DFT results

Compound & Symmetry & System & Functional & Remark & Result & measured \\
\hline
HfZr4NbN6 & P3m1 & H substituting for N (site 6 of 6), 1 in 18 & optB88-vdW & - & electronic density of states near the Fermi level (within about 0.4 eV) 0.318 states/eV per atom & - \\
PtNi$_2$B & Cmcm, no. 63 & - & PET-OMat-S (machine-learned potential) & - & shear modulus (VRH average) 57.29 GPa; Hill-averaged Young's modulus 158.2 GPa; ν$_H$ 0.381; polycrystalline longitudinal sound velocity 4.866 km s⁻¹; aggregate shear-wave velocity V$_S$ 2.136 km s⁻¹; Debye temperature derived from elastic moduli 326.0 K & - \\
MnCu2Al Heusler alloy & Fm-3m & - & DFT-PBEsol & - & a 5.848 Å & a = 5.937 Å (L2_1 Heusler) \\
RuNi2Pt3 & Amm2 & - & DFT-r2SCAN & - & mean atomic volume 13.7 Å³/atom & - \\
InGaP2 & R-3m & (11-20) surface, 6.0 Å film & HISS+SOC & - & IP 5.30 eV & - \\
Co$_2$Sb$_3$(11-20) surface & R-3c, no. 167 & slab thickness = 9.6 Å & DFT-r2SCAN & - & work function φ 4.66 eV & - \\
IrCo$_{14}$Pt & P4/mmm, no. 123 & - & DFT-PBEsol & - & a 5.005 Å; c lattice constant 7.034 Å & - \\
LiSnS$_2$(10-10) surface & R-3m, no. 166 & slab thickness = 8.7 Å & DFT-PBEsol & - & IP 4.92 eV & - \\
FeCo$_4$ & P-3m1, no. 164 & ruthenium substituting for iron, Ru doping level: 25% & OFR2 & - & electronic density of states near the Fermi level (within about 0.4 eV) 0.961 states/eV per atom; electron spin polarization in an energy window around E$_F$ -53.81 %; M$_{tot}$ per cell 33.74 Bohr magnetons; largest local spin magnetic moment μ$_{spin}$ 2.575 Bohr magnetons & - \\
HfTi$_2$SnS$_8$ & P3m1, no. 156 & phosphorus substituting for sulfur (site 6 of 8), on 1 of 24 sublattice sites & r2SCAN+D3(BJ) & doubtful & ΔE$_{sub}$ 2.42 eV & - \\
V$_2$WTa$_2$C$_5$ & R3m, no. 160 & neutral tungsten on the tantalum site (site 1 of 2), calculated in a cell of 40 atoms & DFT-HSE06 & doubtful: the cells may differ in a second way, such as a distortion that only some of them made, so their differences needn't come from the stated change & electronic density of states near the Fermi level (within about 0.4 eV) 0.344 states/eV per atom & - \\
CoPt$_7$ & Fm-3m, no. 225 & - & PBEsol+SOC & - & net magnetic moment μ 0.42 μB/atom & - \\
AgAlTeSe & I212121 & - & optPBE-vdW & - & K$_0$ 45 GPa & - \\
HfNb2WN4 & P-6m2 & (11-20) surface, 7.4 Å film & MVS & - & work function φ 3.99 eV & - \\
Co$_3$Pt$_2$Ni$_3$ & Pmmm, no. 47 & - & DFT-r2SCAN & - & a 3.556 Å; cell length b 3.709 Å; c lattice constant 7.306 Å; ρ$_{calc}$ 12.80 g/cm3; average nearest-neighbor distance 2.542 Å; mean interatomic distance between platinum and its 12 nearest neighbouring atoms 2.574 Å & - \\
uranium trisilicide & Pm-3m, no. 221 & lutetium substituting for uranium, on 1 of 8 sublattice sites & LDA+SOC & - & ΔE$_{sub}$ 0.38 eV & - \\
La$_2$NTe & Cccm, no. 66 & neutral vacancy on the tellurium sublattice, 32-site supercell, all Δμ = 0 relative to the elemental phases & PET-OMAD-S (machine-learned potential) & - & energy of formation 3.43 eV & - \\
La$_2$Ir$_3$AgSb$_4$ & P-4m2, no. 115 & platinum substituting for iridium (4-fold site), on 1 of 12 sublattice sites & HSE12 & - & electronic density of states near the Fermi level (within about 0.4 eV) 0.306 states/eV per atom & - \\
Zn$_2$ZrGe$_2$(001) surface & Cmcm, no. 63 & slab thickness = 3.8 Å & DFT-HSE06 & - & work function φ 4.34 eV & - \\
VRh$_5$ & - & (010) slab, approximately 11 Å thick, with Ru on the outermost Rh sites & optB88-vdW & - & electronic density of states near the Fermi level (within about 0.2 eV) 1.095 states/eV per atom & - \\
ScNi$_2$Al$_2$(100) surface & P4/nmm, no. 129 & slab thickness = 3.8 Å & r2SCAN+rVV10 & - & surface energy per unit area 1.73 J/m2 & - \\
SrMgTiPt$_2$(100) surface & I-4m2, no. 119 & slab thickness = 4.3 Å & DFT-PBEsol & - & surface energy per unit area 1.19 J/m2 & - \\
Sr3Cu2Ge3 & Cmcm & neutral Sr vacancy (9-fold site), 32-atom cell, from the pure elements & DFT-PBEsol & doubtful: it relaxed to a cell whose proportions differ from the given one's by over 8% & energy of formation 2.43 eV & - \\
Y$_4$BiTe$_3$ & I4/mmm, no. 139 & - & DFT (LDA) & - & electronic density of states near the Fermi level (within about 0.2 eV) 0.517 states/eV per atom & - \\